Calculated properties

r²SCAN ΔSCF on HSE06 geometries run on amorphous Al2O3 on amorphous InGaZnO4, Al atom (bonded to 4 O at 1.73 to 1.82 Å; 3.0 Å from the defect's centre; 5.4 Å into the amorphous Al2O3 from the interface) at In on Al's site (charge 0; 5.1 Å into the amorphous Al2O3 from the interface) in a stack (remark: atoms' shifts narrowly missed their lab check; one small model of the interface; the frozen core made Al's shifts 12% off in test molecules) finished: Al 2p BE shift (reference: mean peak position inside the amorphous Al₂O₃, defect absent) = -0.02 eV
HSE06 on r²SCAN geometries run on amorphous gallium zinc oxide with an atomic Ga:Zn ratio of 5:1, Ga atom (bonded to 5 O; 3.60 Å from the defect) at an O vacancy (charge +2; the missing O was bonded to 3 Ga; nearest metals Ga at 2.2 Å, Ga at 2.3 Å, Ga at 2.4 Å, Ga at 2.9 Å and Ga at 3.3 Å) (remark: such values missed their lab check; a learned potential made the glass) finished: C_Q(⁷¹Ga) = 10.9 MHz
LAK on r²SCAN geometries run on amorphous gallium zinc oxide with an atomic Ga:Zn ratio of 1:5, O atom (of a hydroxyl; neighbours Zn at 1.92 Å (which has 4 O), Zn at 2.08 Å (5 O), Zn at 2.09 Å (4 O); H at 1.003 Å; 1.0 Å from the defect) at interstitial H (charge +1; as a hydroxyl; nearest metals Zn at 2.5 Å, Zn at 2.6 Å, Zn at 2.6 Å, Zn at 2.7 Å and Zn at 2.7 Å) (remark: such values missed their lab check; a learned potential made the glass; includes a lasting rearrangement of the glass) finished: ¹⁷O quadrupole coupling constant (C_Q) = -4.44 MHz, ηQ = 0.38
DFT (r2SCAN) run on oxygen interstitial near the heterointerface of an amorphous ZrO₂ film on amorphous Al₂O₃, 0.9 Å into amorphous Al₂O₃ from interface 1, bonded to 2 Al + 1 Zr at charge +2 and to 3 Al at charge -2, EF at the VBM of amorphous ZrO₂, relative to O₂ molecules (remark: one site in one model; its depth differs with its charge; not checked against measurements) finished: defect formation energy E_f for q = -1 = 2.27 eV